Computed values

BaCo2GaAs [Cmme, #67], non-spin-polarized
functional: N12
remark: doubtful: it includes the strain energy of another functional's geometry
energy relative to the ferromagnetic start: 0.77 meV per Co atom

Ba2CoPO6 [Fm-3m, #225], AFM, alternating (111) planes
functional: DFT (r2SCAN)
remark: doubtful: the reference from which the result counts may be unsound
energy relative to the ferromagnetic start: -35.18 meV per Co atom

CoSnF6 [I4/m, #87], AFM, alternating (001) planes
functional: vdW-DF-cx
remark: doubtful: it includes the strain energy of another functional's geometry
energy relative to the ferromagnetic start: -6.94 meV per Co atom

Rb2CoF4 [I4/mmm, #139], AFM, alternating (101) planes
functional: DFT (r2SCAN)
remark: doubtful: it includes the strain energy of another functional's geometry
energy relative to the ferromagnetic start: -369.3 meV per Co atom

cobalt metal [Cmcm, #63], non-spin-polarized
functional: HSE12
remark: doubtful: it includes the strain energy of another functional's geometry
energy relative to the ferromagnetic start: 1633 meV per Co atom

CoZr4N5 [I4/m, #87], AFM, alternating (001) planes
functional: DFT (PBEsol)
remark: doubtful
energy relative to the ferromagnetic start: 39.10 meV per Co atom

CdCoF5 [Immm, #71], non-spin-polarized
functional: DFT (r2SCAN)
remark: doubtful: two programs disagree under PBEsol
energy relative to the ferromagnetic start: 362.9 meV per Co atom

Co2AlSi [Fm-3m, #225], AFM, alternating (110) planes
functional: WC
remark: doubtful: it includes the strain energy of another functional's geometry
energy relative to the ferromagnetic start: 35.53 meV per Co atom

B2 cobalt monosilicide, non-spin-polarized
functional: hybrid DFT (HSE06)
remark: doubtful: it includes the strain energy of another functional's geometry
energy relative to the ferromagnetic start: 486.7 meV per Co atom

CoPd2 [C2/m, #12], non-spin-polarized
functional: HSE12s
remark: doubtful: it includes the strain energy of another functional's geometry
energy relative to the ferromagnetic start: 3060 meV per Co atom

Co6SnTeSe [I4mm, #107], non-spin-polarized
functional: hybrid DFT (HSE06)
remark: doubtful: it includes the strain energy of another functional's geometry
energy relative to the ferromagnetic start: 549.2 meV per Co atom

NbAl2Co [I4/mmm, #139], non-spin-polarized
functional: rMS-RPBEl
remark: doubtful: it includes the strain energy of another functional's geometry
energy relative to the ferromagnetic start: 96.65 meV per Co atom

CoSeS [Pmn21], spins alternating (110) planes
functional: optPBE-vdW
remark: doubtful: it includes the strain energy of another functional's geometry
energy relative to the ferromagnetic start: 2.69 meV per Co atom

CoAg [R-3m, #166], non-spin-polarized
functional: rSCAN
remark: doubtful: it includes the strain energy of another functional's geometry
energy relative to the ferromagnetic start: 744.3 meV per Co atom

Nb2Co3Zn2 [R-3m], no spin
functional: hybrid DFT (HSE06)
remark: doubtful: it includes the strain energy of another functional's geometry
energy relative to the ferromagnetic start: 250.8 meV per Co atom